Relaxed structures from a DFT study of Fe on N's site in free-standing monolayer h-BN

They can include metastable forms and reference structures, such as a clean host or a free molecule. Learned potentials proposed many of the starting structures, and made any amorphous part.

A slab (B81FeN80, charge +2, net moment 3 μB), relaxed in r2SCAN+rVV10:
162
Lattice="22.4948 0 0 -11.2474 19.4811 0 0 0 16" pbc="T T F"
B 10 0.002 7.109
B 12.495 0.002 7.109
N 9.998 1.444 7.103
N 12.497 1.444 7.103
B 8.755 2.168 7.121
B 11.248 2.167 7.093
B 13.74 2.168 7.121
N 8.75 3.609 7.109
N 11.248 3.609 7.081
N 13.745 3.609 7.108
B 7.508 4.334 7.135
B 10 4.332 7.083
B 12.495 4.332 7.083
B 14.987 4.334 7.134
N 7.501 5.773 7.115
N 9.999 5.773 7.071
N 12.497 5.773 7.07
N 14.994 5.773 7.113
B 6.258 6.5 7.138
B 8.753 6.496 7.082
B 11.248 6.495 7.062
B 13.742 6.496 7.08
B 16.237 6.5 7.135
N 6.251 7.937 7.113
N 8.749 7.937 7.073
N 11.248 7.937 7.058
N 13.746 7.937 7.07
N 16.244 7.937 7.109
B 5.006 8.662 7.127
B 7.502 8.659 7.087
B 9.999 8.658 7.064
B 12.496 8.658 7.062
B 14.993 8.659 7.083
B 17.49 8.662 7.123
N -5 10.101 7.105
N -2.5 10.1 7.131
N 0 10.099 7.145
N 2.501 10.1 7.135
N 5 10.101 7.109
N 7.499 10.101 7.086
N 9.998 10.1 7.073
N 12.497 10.1 7.071
N 14.996 10.101 7.082
B -3.751 10.823 7.111
B -1.251 10.825 7.127
B 1.251 10.825 7.128
B 3.752 10.823 7.115
B 6.251 10.822 7.098
B 8.75 10.819 7.087
B 11.248 10.817 7.082
B 13.746 10.819 7.083
B 16.244 10.822 7.094
N -6.249 12.265 7.104
N -3.75 12.265 7.104
N -1.25 12.265 7.108
N 1.25 12.265 7.109
N 3.75 12.265 7.108
N 6.249 12.265 7.109
N 8.749 12.264 7.112
N 11.248 12.263 7.114
N 13.746 12.264 7.109
B -4.999 12.985 7.11
B -2.5 12.987 7.104
B 0 12.987 7.104
B 2.5 12.987 7.107
B 5 12.985 7.114
B 7.498 12.979 7.126
B 9.997 12.976 7.136
B 12.498 12.976 7.135
B 14.997 12.98 7.121
N -5 14.43 7.128
N -2.5 14.431 7.106
N 0 14.43 7.099
N 2.501 14.431 7.108
N 5 14.43 7.133
B -3.748 15.15 7.123
B 3.748 15.15 7.127
B -1.25 15.152 7.102
B 1.25 15.152 7.103
N -3.751 16.596 7.14
N -1.25 16.596 7.105
N 1.251 16.596 7.106
N 3.751 16.596 7.143
B -2.497 17.317 7.123
B 0 17.317 7.103
B 2.497 17.317 7.125
N -2.5 18.761 7.128
N 0 18.761 7.103
N 2.5 18.761 7.129
B 7.506 0.002 7.163
B 14.989 0.002 7.165
N 7.501 1.445 7.162
N 14.994 1.445 7.162
B 6.266 2.171 7.21
B 16.229 2.171 7.211
N 6.253 3.61 7.194
N 16.242 3.61 7.193
B 5.019 4.341 7.237
B 17.476 4.341 7.236
N 5.003 5.774 7.196
N 17.492 5.774 7.193
B 3.763 6.506 7.215
B 18.732 6.506 7.212
N -3.752 7.938 7.165
N -1.251 7.936 7.211
N 1.251 7.936 7.212
N 3.752 7.938 7.168
B -2.505 8.664 7.167
B 0 8.664 7.189
B 2.505 8.664 7.17
N -7.498 14.427 7.162
N 7.499 14.427 7.166
N 9.998 14.426 7.194
N 12.497 14.426 7.192
B -6.246 15.144 7.163
B 6.246 15.144 7.168
B 8.745 15.134 7.212
B 11.248 15.129 7.236
B 13.75 15.134 7.21
N -6.25 16.594 7.206
N 6.25 16.594 7.209
B -4.994 17.314 7.183
B 4.994 17.314 7.186
N -4.999 18.761 7.206
N 4.999 18.761 7.208
B 5.016 0 7.277
B 17.479 0 7.279
N 5.007 1.445 7.287
N 17.488 1.445 7.288
N 3.756 3.612 7.339
N 18.739 3.612 7.338
N -2.505 5.778 7.29
N 0 5.774 7.343
N 2.505 5.778 7.292
B -1.258 6.509 7.281
B 1.258 6.509 7.282
N -8.745 16.588 7.287
N 8.746 16.588 7.289
N 11.248 16.587 7.337
B -7.489 17.302 7.276
B 7.489 17.302 7.279
N -7.496 18.758 7.339
N 7.497 18.758 7.341
B 3.791 2.178 7.372
B 18.704 2.178 7.372
B 2.532 4.358 7.374
B 19.963 4.358 7.373
B 9.989 17.274 7.372
B 12.506 17.274 7.371
N 2.516 1.439 7.51
N 19.979 1.439 7.511
N -1.254 3.624 7.512
N 1.254 3.624 7.513
B 0 4.365 7.463
N -9.986 18.747 7.51
N 9.986 18.747 7.51
B -8.717 19.463 7.46
B 8.717 19.463 7.461
B 1.368 2.233 7.647
B 21.127 2.233 7.648
B 11.248 19.344 7.646
Fe 0 1.442 8.942

A slab (B81FeN80, net moment 1 μB), relaxed in r2SCAN+rVV10:
162
Lattice="22.4948 0 0 -11.2474 19.4811 0 0 0 16" pbc="T T F"
B 7.499 0 7.143
B 9.998 0 7.105
B 12.497 0 7.104
B 14.997 0 7.141
N 9.998 1.443 7.11
N 12.497 1.443 7.109
N 14.996 1.443 7.149
B 8.749 2.165 7.127
B 11.248 2.165 7.106
B 13.747 2.165 7.125
N 8.748 3.608 7.124
N 11.248 3.608 7.105
N 13.747 3.608 7.121
B 7.498 4.329 7.143
B 9.998 4.329 7.108
B 12.497 4.329 7.106
B 14.997 4.329 7.139
N 7.499 5.772 7.123
N 9.998 5.773 7.099
N 12.497 5.773 7.098
N 14.997 5.772 7.119
B -3.748 6.492 7.149
B 6.248 6.493 7.126
B 8.748 6.494 7.101
B 11.248 6.494 7.091
B 13.747 6.494 7.099
B 16.247 6.493 7.121
N -3.749 7.935 7.103
N -1.249 7.934 7.114
N 1.25 7.934 7.115
N 3.749 7.935 7.107
N 6.249 7.936 7.096
N 8.748 7.937 7.086
N 11.248 7.937 7.081
N 13.747 7.937 7.084
N 16.247 7.936 7.092
B -4.998 8.657 7.086
B -2.498 8.656 7.093
B 0 8.655 7.098
B 2.499 8.656 7.095
B 4.998 8.657 7.09
B 7.498 8.658 7.083
B 9.998 8.659 7.078
B 12.497 8.659 7.077
B 14.997 8.658 7.08
N -4.998 10.101 7.069
N -2.499 10.1 7.069
N 0 10.099 7.072
N 2.499 10.1 7.072
N 4.999 10.101 7.072
N 7.498 10.102 7.071
N 9.998 10.102 7.071
N 12.497 10.102 7.07
N 14.997 10.102 7.069
B -6.248 10.823 7.066
B -3.749 10.822 7.065
B -1.249 10.821 7.065
B 1.25 10.821 7.066
B 3.749 10.822 7.067
B 6.248 10.823 7.069
B 8.748 10.824 7.07
B 11.248 10.824 7.071
B 13.747 10.824 7.069
N -6.248 12.266 7.067
N -3.749 12.265 7.062
N -1.249 12.265 7.06
N 1.25 12.265 7.061
N 3.749 12.265 7.064
N 6.249 12.266 7.069
N 8.748 12.267 7.074
N 11.248 12.268 7.077
N 13.747 12.267 7.073
B -7.498 12.989 7.076
B -4.999 12.988 7.068
B -2.499 12.987 7.063
B 0 12.986 7.061
B 2.5 12.987 7.064
B 4.999 12.988 7.07
B 7.498 12.989 7.078
B 9.998 12.99 7.085
B 12.497 12.99 7.085
N -7.498 14.432 7.096
N -4.999 14.431 7.081
N -2.499 14.43 7.07
N 0 14.43 7.066
N 2.5 14.43 7.071
N 4.999 14.431 7.082
N 7.499 14.432 7.097
N 9.998 14.433 7.114
N 12.497 14.433 7.113
B -8.747 15.154 7.127
B -6.249 15.154 7.103
B -3.749 15.152 7.083
B -1.249 15.151 7.073
B 1.25 15.151 7.073
B 3.749 15.152 7.084
B 6.249 15.154 7.104
B 8.748 15.154 7.128
B 11.248 15.155 7.146
N -6.249 16.597 7.14
N -3.749 16.595 7.103
N -1.25 16.595 7.083
N 1.25 16.595 7.083
N 3.749 16.595 7.103
N 6.249 16.597 7.14
B -4.998 17.317 7.137
B -2.499 17.316 7.099
B 0 17.316 7.087
B 2.5 17.316 7.098
B 4.999 17.317 7.136
N -2.499 18.759 7.112
N 0 18.759 7.096
N 2.5 18.759 7.111
B 5.001 0 7.239
B 17.495 0 7.238
N 7.499 1.443 7.151
B 6.25 2.165 7.197
B 16.245 2.165 7.194
N 6.25 3.608 7.188
N 16.246 3.608 7.184
B 4.999 4.328 7.221
B 17.496 4.328 7.216
N -2.499 5.77 7.197
N 0 5.769 7.231
N 2.5 5.77 7.202
N 4.999 5.771 7.165
N 17.496 5.771 7.159
B -1.249 6.49 7.178
B 1.249 6.491 7.18
B 3.749 6.492 7.154
N -8.747 16.596 7.186
N 8.747 16.596 7.188
N 11.248 16.597 7.227
B -7.498 17.319 7.2
B 7.498 17.319 7.201
N -4.998 18.76 7.168
N 4.999 18.76 7.167
N 5.003 1.443 7.262
N 17.492 1.443 7.259
N 3.753 3.608 7.321
N 18.743 3.608 7.314
B -2.499 4.33 7.314
B 2.5 4.33 7.319
B -9.996 17.317 7.27
B 9.996 17.317 7.271
N -7.497 18.761 7.281
N 7.497 18.761 7.281
B 2.506 -0.001 7.433
B 19.989 -0.001 7.433
B 3.757 2.164 7.37
B 18.738 2.164 7.366
B 0 4.332 7.394
N -9.993 18.753 7.438
N 9.993 18.752 7.44
N 2.518 1.44 7.543
N 19.977 1.441 7.539
N -1.253 3.617 7.463
N 1.253 3.617 7.468
B 11.248 19.438 7.706
B 1.308 2.204 7.809
B 21.188 2.205 7.804
Fe -0.002 1.418 8.94

A slab (B81FeN80, net moment 3 μB), relaxed in r2SCAN+rVV10:
162
Lattice="22.4948 0 0 -11.2474 19.4811 0 0 0 16" pbc="T T F"
B 7.498 0 7.094
B 9.998 0 7.072
B 12.498 0 7.074
B 14.997 0 7.1
N 7.497 1.443 7.099
N 9.997 1.443 7.075
N 12.498 1.443 7.077
N 14.998 1.443 7.104
B 6.247 2.164 7.132
B 8.747 2.164 7.086
B 11.248 2.165 7.076
B 13.748 2.165 7.089
B 16.248 2.164 7.136
N 6.247 3.607 7.133
N 8.747 3.607 7.088
N 11.248 3.608 7.078
N 13.748 3.608 7.09
N 16.248 3.607 7.135
B 7.497 4.329 7.105
B 9.997 4.329 7.082
B 12.498 4.329 7.082
B 14.998 4.329 7.106
N 4.998 5.771 7.137
N 7.497 5.772 7.099
N 9.997 5.772 7.082
N 12.497 5.772 7.081
N 14.997 5.772 7.098
N 17.497 5.771 7.134
B -3.748 6.493 7.135
B 3.748 6.492 7.14
B 6.248 6.493 7.108
B 8.748 6.493 7.087
B 11.247 6.494 7.08
B 13.747 6.493 7.085
B 16.247 6.493 7.105
N -3.748 7.936 7.102
N -1.249 7.936 7.119
N 1.25 7.936 7.121
N 3.749 7.935 7.107
N 6.248 7.936 7.093
N 8.748 7.937 7.083
N 11.247 7.937 7.079
N 13.747 7.937 7.08
N 16.247 7.936 7.088
B -4.998 8.658 7.087
B -2.499 8.658 7.098
B 0 8.658 7.107
B 2.499 8.658 7.102
B 4.998 8.657 7.092
B 7.498 8.658 7.085
B 9.998 8.658 7.081
B 12.497 8.658 7.079
B 14.997 8.658 7.08
N -4.999 10.101 7.075
N -2.499 10.101 7.078
N 0 10.101 7.083
N 2.5 10.101 7.082
N 4.999 10.101 7.081
N 7.498 10.101 7.081
N 9.998 10.102 7.082
N 12.497 10.102 7.08
N 14.997 10.101 7.076
B -6.248 10.823 7.074
B -3.749 10.822 7.072
B -1.249 10.822 7.075
B 1.25 10.822 7.077
B 3.749 10.822 7.078
B 6.249 10.823 7.08
B 8.748 10.823 7.084
B 11.248 10.823 7.086
B 13.747 10.823 7.08
N -6.249 12.266 7.073
N -3.749 12.266 7.066
N -1.249 12.265 7.066
N 1.25 12.265 7.068
N 3.75 12.266 7.073
N 6.249 12.266 7.081
N 8.749 12.267 7.092
N 11.248 12.267 7.098
N 13.747 12.267 7.087
B -7.498 12.988 7.085
B -4.999 12.987 7.07
B -2.499 12.987 7.064
B 0 12.987 7.065
B 2.5 12.987 7.07
B 4.999 12.988 7.078
B 7.499 12.988 7.092
B 9.998 12.989 7.107
B 12.497 12.989 7.104
N -7.499 14.432 7.098
N -4.999 14.431 7.073
N -2.499 14.43 7.063
N 0 14.43 7.063
N 2.5 14.43 7.069
N 5 14.431 7.083
N 7.5 14.432 7.107
N 9.998 14.432 7.137
N 12.497 14.432 7.132
B -8.748 15.153 7.131
B -6.248 15.152 7.092
B -3.749 15.152 7.07
B -1.249 15.152 7.063
B 1.25 15.152 7.066
B 3.75 15.152 7.078
B 6.249 15.152 7.103
B 8.749 15.154 7.14
N -6.248 16.595 7.111
N -3.749 16.595 7.076
N -1.249 16.595 7.064
N 1.25 16.595 7.067
N 3.75 16.595 7.084
N 6.249 16.596 7.123
B -4.999 17.316 7.099
B -2.499 17.317 7.071
B 0 17.317 7.066
B 2.5 17.317 7.077
B 4.999 17.317 7.109
N -4.999 18.759 7.111
N -2.499 18.76 7.075
N 0 18.76 7.068
N 2.5 18.76 7.08
N 5 18.76 7.121
B 5 -0.001 7.162
B 17.496 0 7.172
N 4.997 1.442 7.173
N 17.497 1.442 7.179
N 3.748 3.606 7.242
N 18.747 3.607 7.242
B 4.997 4.328 7.168
B 17.497 4.328 7.168
N -2.498 5.771 7.178
N 0 5.773 7.215
N 2.498 5.77 7.182
B -1.249 6.494 7.17
B 1.25 6.494 7.173
B 11.248 15.154 7.168
N -8.748 16.597 7.172
N 8.749 16.598 7.183
N 11.248 16.597 7.242
B -7.497 17.316 7.162
B 7.498 17.317 7.174
N -7.496 18.758 7.205
N 7.498 18.759 7.216
B 3.751 2.163 7.259
B 18.744 2.164 7.263
B -2.5 4.331 7.263
B 0 4.337 7.339
B 2.499 4.329 7.266
B -9.996 17.316 7.259
B 9.997 17.317 7.266
B -8.74 19.476 7.33
B 8.741 19.477 7.339
N 2.504 1.437 7.382
N 19.99 1.438 7.39
N -1.248 3.614 7.389
N 1.247 3.612 7.391
N -9.99 18.759 7.382
N 9.993 18.761 7.392
B 1.292 2.185 7.636
B 21.199 2.191 7.643
B 11.251 19.434 7.636
Fe -0.006 1.447 8.937

A slab (B81FeN80, charge +1, net moment 2 μB), relaxed in r2SCAN+rVV10:
162
Lattice="22.4948 0 0 -11.2474 19.4811 0 0 0 16" pbc="T T F"
N 9.998 5.773 7.046
N 12.497 5.773 7.045
B 11.248 6.495 7.039
N 8.749 7.937 7.045
N 11.248 7.937 7.035
N 13.747 7.937 7.046
B 9.999 8.658 7.038
B 12.497 8.658 7.039
N 7.499 10.101 7.049
N 9.998 10.101 7.044
N 12.497 10.101 7.046
B 0 12.987 7.05
N 0 14.43 7.044
B 1.25 15.152 7.047
B 7.502 0.001 7.126
B 9.999 0.001 7.066
B 12.497 0.001 7.063
B 14.993 0.001 7.119
N 7.5 1.444 7.127
N 9.998 1.444 7.065
N 12.497 1.444 7.063
N 14.996 1.444 7.12
B 8.752 2.166 7.087
B 11.248 2.166 7.057
B 13.743 2.166 7.083
N 8.749 3.608 7.078
N 11.248 3.608 7.051
N 13.747 3.608 7.075
B 7.504 4.332 7.106
B 10 4.331 7.055
B 12.496 4.331 7.054
B 14.991 4.332 7.102
N 7.5 5.773 7.086
N 14.996 5.773 7.084
B 6.254 6.497 7.105
B 8.751 6.495 7.056
B 13.745 6.495 7.055
B 16.241 6.497 7.104
N -3.75 7.937 7.127
N 3.751 7.937 7.125
N 6.25 7.937 7.077
N 16.246 7.937 7.079
B -5.002 8.661 7.088
B -2.502 8.661 7.127
B 0 8.661 7.147
B 2.502 8.661 7.125
B 5.003 8.66 7.085
B 7.501 8.659 7.054
B 14.995 8.659 7.056
N -4.999 10.101 7.068
N -2.499 10.1 7.087
N 0 10.099 7.096
N 2.5 10.1 7.083
N 5 10.101 7.063
N 14.996 10.101 7.053
B -6.25 10.822 7.06
B -3.75 10.823 7.069
B -1.25 10.823 7.078
B 1.251 10.823 7.076
B 3.751 10.823 7.064
B 6.25 10.822 7.054
B 8.749 10.821 7.052
B 11.248 10.82 7.054
B 13.746 10.821 7.056
N -6.249 12.265 7.068
N -3.75 12.265 7.06
N -1.25 12.265 7.056
N 1.25 12.265 7.054
N 3.75 12.265 7.053
N 6.249 12.265 7.06
N 8.749 12.265 7.073
N 11.248 12.265 7.082
N 13.747 12.265 7.078
B -7.498 12.983 7.088
B -4.999 12.986 7.07
B -2.499 12.987 7.056
B 2.5 12.987 7.05
B 4.999 12.986 7.061
B 7.498 12.983 7.08
B 9.998 12.981 7.1
B 12.497 12.981 7.103
N -7.498 14.429 7.126
N -5 14.431 7.087
N -2.5 14.431 7.057
N 2.501 14.431 7.05
N 5.001 14.431 7.077
N 7.499 14.429 7.118
B -6.247 15.148 7.127
B 6.248 15.149 7.117
B -3.749 15.151 7.079
B -1.249 15.152 7.05
B 3.749 15.151 7.07
N -3.751 16.596 7.097
N -1.25 16.596 7.055
N 1.251 16.596 7.051
N 3.751 16.596 7.088
B -4.996 17.315 7.148
B -2.498 17.317 7.078
B 0 17.317 7.052
B 2.499 17.317 7.071
B 4.997 17.315 7.138
N -2.5 18.761 7.085
N 0 18.76 7.055
N 2.501 18.761 7.079
B 17.487 -0.001 7.248
B 6.259 2.168 7.18
B 16.236 2.168 7.174
N 6.251 3.609 7.164
N 16.244 3.609 7.159
B 5.011 4.336 7.213
B 17.485 4.336 7.209
N 5.001 5.773 7.164
N 17.494 5.773 7.162
B 3.758 6.501 7.179
B 18.738 6.501 7.179
N -1.25 7.935 7.173
N 1.25 7.935 7.172
N 9.998 14.428 7.157
N 12.497 14.428 7.161
B 8.746 15.141 7.172
B 11.248 15.139 7.208
B 13.749 15.141 7.178
N -6.25 16.595 7.173
N 6.25 16.596 7.163
B 7.493 17.309 7.247
N -5 18.761 7.173
N 5 18.761 7.164
B 5.008 -0.001 7.257
N 5.005 1.444 7.264
N 17.49 1.444 7.257
N 3.756 3.611 7.329
N 18.74 3.611 7.325
N -2.503 5.777 7.262
N 0 5.773 7.332
N 2.504 5.777 7.263
B -1.253 6.502 7.256
B 1.254 6.502 7.256
N -8.745 16.589 7.262
N 8.746 16.589 7.255
N 11.248 16.588 7.324
B -7.493 17.309 7.256
N -7.497 18.759 7.332
N 7.498 18.759 7.324
B 3.779 2.173 7.371
B 18.717 2.173 7.366
B 2.522 4.35 7.371
B 19.974 4.35 7.369
B 9.99 17.287 7.365
B 12.505 17.287 7.368
N 19.972 1.441 7.549
B 0 4.354 7.494
N 9.984 18.74 7.549
B -8.726 19.468 7.494
B 8.726 19.468 7.488
N 2.523 1.441 7.554
N -1.259 3.628 7.552
N 1.26 3.629 7.554
N -9.984 18.74 7.552
B 1.364 2.23 7.786
B 21.131 2.23 7.783
B 11.247 19.349 7.783
Fe -0.001 1.442 8.965

A slab (B81FeN80, charge +1, net moment 4 μB), relaxed in r2SCAN+rVV10:
162
Lattice="22.4948 0 0 -11.2474 19.4811 0 0 0 16" pbc="T T F"
B 7.502 0.001 7.123
B 9.999 0.001 7.098
B 12.496 0.001 7.098
B 14.994 0.001 7.123
N 7.497 1.444 7.127
N 9.997 1.444 7.099
N 12.498 1.444 7.097
N 14.999 1.444 7.122
B 8.75 2.167 7.112
B 11.248 2.166 7.096
B 13.745 2.166 7.106
B 16.241 2.168 7.145
N 8.748 3.608 7.113
N 11.248 3.608 7.095
N 13.748 3.608 7.103
N 16.248 3.608 7.14
B 7.503 4.332 7.131
B 9.999 4.331 7.102
B 12.496 4.331 7.096
B 14.993 4.332 7.115
N 7.499 5.772 7.128
N 9.998 5.772 7.102
N 12.497 5.772 7.094
N 14.997 5.772 7.108
N 17.496 5.771 7.141
B 6.253 6.496 7.141
B 8.75 6.495 7.113
B 11.248 6.494 7.096
B 13.745 6.495 7.097
B 16.242 6.496 7.116
B 18.741 6.497 7.147
N -3.749 7.934 7.125
N -1.25 7.934 7.147
N 6.249 7.936 7.133
N 8.749 7.937 7.113
N 11.248 7.937 7.097
N 13.747 7.937 7.094
N 16.246 7.936 7.105
B -5.001 8.659 7.109
B -2.502 8.66 7.127
B 0 8.661 7.143
B 2.502 8.66 7.146
B 5.002 8.659 7.138
B 7.501 8.658 7.122
B 9.999 8.658 7.106
B 12.497 8.658 7.096
B 14.995 8.658 7.097
N -4.999 10.1 7.1
N -2.5 10.1 7.111
N 0 10.099 7.124
N 2.5 10.1 7.132
N 5 10.1 7.131
N 7.499 10.101 7.123
N 9.998 10.101 7.111
N 12.497 10.101 7.1
N 14.996 10.101 7.096
B -6.25 10.822 7.097
B -3.75 10.823 7.102
B -1.25 10.823 7.112
B 1.251 10.823 7.123
B 3.751 10.823 7.128
B 6.25 10.822 7.127
B 8.749 10.821 7.121
B 11.248 10.82 7.111
B 13.746 10.821 7.101
N -6.25 12.266 7.101
N -3.75 12.265 7.097
N -1.25 12.265 7.102
N 1.25 12.265 7.112
N 3.75 12.265 7.123
N 6.25 12.266 7.13
N 8.749 12.266 7.13
N 11.248 12.266 7.125
N 13.746 12.266 7.111
B -7.499 12.984 7.112
B -4.999 12.986 7.1
B -2.5 12.987 7.098
B 0 12.987 7.104
B 2.5 12.987 7.115
B 5 12.986 7.127
B 7.499 12.984 7.135
B 9.998 12.982 7.138
B 12.497 12.982 7.128
N -7.5 14.431 7.127
N -5 14.431 7.106
N -2.5 14.431 7.096
N 0 14.43 7.098
N 2.501 14.431 7.111
N 5.001 14.431 7.129
N 7.5 14.431 7.148
B -6.248 15.149 7.123
B 6.248 15.148 7.143
B -3.749 15.151 7.102
B -1.25 15.152 7.095
B 1.25 15.152 7.102
B 3.749 15.151 7.12
N -6.251 16.596 7.14
N -3.751 16.596 7.108
N -1.25 16.596 7.094
N 1.251 16.596 7.099
N 3.751 16.596 7.12
B -4.997 17.315 7.129
B -2.499 17.317 7.101
B 0 17.317 7.095
B 2.499 17.317 7.108
B 4.997 17.315 7.139
N -5.001 18.761 7.14
N -2.5 18.761 7.105
N 0 18.761 7.094
N 2.501 18.761 7.107
N 5.001 18.761 7.144
B 5.007 0 7.176
B 17.488 0 7.177
N 4.996 1.444 7.186
N 17.5 1.444 7.18
B 3.763 2.171 7.236
B 6.254 2.168 7.154
B 18.733 2.171 7.227
N 3.747 3.606 7.227
N 6.248 3.608 7.155
N 18.748 3.606 7.213
B 2.512 4.337 7.24
B 5.007 4.334 7.18
B 17.488 4.334 7.162
B 19.983 4.337 7.228
N -2.498 5.769 7.181
N 0 5.771 7.209
N 2.499 5.769 7.197
N 4.999 5.771 7.164
B -1.253 6.5 7.178
B 1.254 6.5 7.188
B 3.755 6.497 7.169
N 1.251 7.934 7.158
N 3.75 7.935 7.151
N 9.999 14.431 7.161
N 12.496 14.431 7.153
B 8.748 15.145 7.167
B 11.248 15.142 7.178
B 13.747 15.146 7.153
N -8.75 16.598 7.186
N 6.251 16.596 7.155
N 8.751 16.597 7.196
N 11.248 16.597 7.226
B -7.494 17.31 7.176
B 7.495 17.31 7.186
B 9.997 17.301 7.24
B 12.498 17.301 7.236
N -7.499 18.76 7.204
N 7.5 18.76 7.208
N 2.492 1.438 7.306
N 20.003 1.438 7.302
N -1.241 3.604 7.301
N 1.241 3.604 7.308
B 0 4.349 7.274
N -9.996 18.769 7.307
N 9.997 18.769 7.309
B -8.73 19.471 7.274
B 8.731 19.471 7.275
B 1.293 2.189 7.425
B 21.203 2.189 7.419
B 11.248 19.431 7.425
Fe -0.002 1.445 8.906

A slab (B81FeN80, charge +2, net moment 3 μB), relaxed in HSE06:
162
Lattice="22.4557 0 0 -11.2278 19.4472 0 0 0 16" pbc="T T F"
B 9.983 0.002 7.114
B 12.473 0.002 7.117
N 9.981 1.442 7.112
N 12.475 1.442 7.112
B 8.741 2.165 7.125
B 11.228 2.164 7.104
B 13.715 2.165 7.123
N 8.735 3.603 7.117
N 11.228 3.603 7.094
N 13.721 3.603 7.111
B 7.497 4.328 7.137
B 9.984 4.325 7.095
B 12.472 4.325 7.092
B 14.959 4.328 7.127
N 7.488 5.764 7.122
N 9.981 5.763 7.084
N 12.475 5.763 7.079
N 14.968 5.764 7.108
B 6.249 6.489 7.141
B 8.738 6.486 7.094
B 11.228 6.484 7.074
B 13.718 6.486 7.084
B 16.207 6.489 7.123
N -3.745 7.924 7.146
N 6.24 7.924 7.123
N 8.734 7.923 7.086
N 11.228 7.923 7.07
N 13.722 7.923 7.076
N 16.216 7.923 7.104
B -2.501 8.65 7.15
B 4.998 8.648 7.135
B 7.49 8.644 7.1
B 9.982 8.642 7.077
B 12.474 8.642 7.071
B 14.966 8.644 7.085
B 17.458 8.648 7.114
N -4.992 10.083 7.102
N -2.496 10.082 7.123
N 0 10.081 7.138
N 2.496 10.082 7.139
N 4.992 10.083 7.123
N 7.487 10.083 7.099
N 9.981 10.082 7.084
N 12.475 10.082 7.078
N 14.969 10.083 7.085
B -3.746 10.805 7.107
B -1.249 10.806 7.122
B 1.249 10.806 7.13
B 3.746 10.805 7.127
B 6.241 10.802 7.112
B 8.734 10.799 7.098
B 11.228 10.798 7.089
B 13.721 10.799 7.087
B 16.215 10.802 7.093
N -6.239 12.243 7.101
N -3.744 12.244 7.102
N -1.248 12.243 7.108
N 1.248 12.243 7.117
N 3.744 12.244 7.122
N 6.239 12.243 7.122
N 8.733 12.242 7.12
N 11.228 12.241 7.115
N 13.722 12.242 7.106
B -4.991 12.962 7.105
B -2.496 12.964 7.103
B 0 12.965 7.109
B 2.496 12.964 7.118
B 4.991 12.962 7.127
B 7.485 12.956 7.133
B 9.98 12.952 7.135
B 12.476 12.952 7.128
B 14.971 12.956 7.114
N -7.486 14.402 7.144
N -4.992 14.405 7.118
N -2.496 14.406 7.104
N 0 14.405 7.104
N 2.496 14.406 7.118
N 4.992 14.405 7.14
B -6.235 15.117 7.145
B -3.741 15.123 7.115
B -1.247 15.125 7.104
B 1.247 15.125 7.111
B 3.741 15.123 7.133
N -3.745 16.567 7.128
N -1.248 16.567 7.107
N 1.248 16.567 7.113
N 3.745 16.567 7.143
B -2.492 17.286 7.118
B 0 17.287 7.109
B 2.492 17.286 7.128
N -2.496 18.729 7.125
N 0 18.728 7.111
N 2.496 18.729 7.131
B 5.009 0 7.24
B 7.494 0.002 7.151
B 14.962 0.002 7.157
B 17.447 0 7.246
N 7.487 1.443 7.154
N 14.968 1.443 7.154
B 6.257 2.168 7.193
B 16.199 2.168 7.189
N 6.242 3.604 7.183
N 16.214 3.604 7.173
B 5.012 4.334 7.218
B 17.444 4.334 7.206
N -2.499 5.766 7.25
N 4.994 5.764 7.187
N 17.462 5.764 7.17
B -1.257 6.499 7.242
B 1.257 6.499 7.248
B 3.758 6.495 7.201
B 18.698 6.495 7.185
N -1.249 7.921 7.185
N 1.249 7.921 7.193
N 3.746 7.924 7.165
B 2.501 8.65 7.164
B 0 8.65 7.171
N 7.486 14.402 7.163
N 9.981 14.401 7.181
N 12.475 14.401 7.174
B 6.235 15.117 7.164
B 8.729 15.106 7.198
B 11.228 15.1 7.211
B 13.726 15.106 7.185
N -8.732 16.56 7.249
N -6.24 16.566 7.179
N 6.24 16.566 7.195
B -7.476 17.27 7.238
B -4.984 17.283 7.161
B 4.984 17.283 7.175
B 7.476 17.27 7.249
N -4.991 18.729 7.182
N 4.991 18.729 7.191
N 4.996 1.442 7.254
N 17.46 1.442 7.253
B 3.785 2.176 7.322
B 18.671 2.176 7.319
N 3.748 3.605 7.298
N 18.708 3.605 7.29
B 2.529 4.35 7.325
B 19.926 4.35 7.318
N 0 5.763 7.295
N 2.5 5.766 7.26
N 8.732 16.56 7.259
N 11.228 16.56 7.294
B 9.973 17.242 7.323
B 12.483 17.242 7.319
N -7.485 18.727 7.291
N 7.485 18.727 7.297
N 2.504 1.436 7.436
N 19.952 1.436 7.435
N -1.248 3.611 7.435
N 1.248 3.611 7.438
B 0 4.36 7.391
N -9.972 18.722 7.435
N 9.972 18.722 7.438
B -8.7 19.428 7.389
B 8.7 19.428 7.392
B 1.362 2.227 7.521
B 21.094 2.227 7.52
B 11.228 19.315 7.521
Fe 0 1.44 8.93
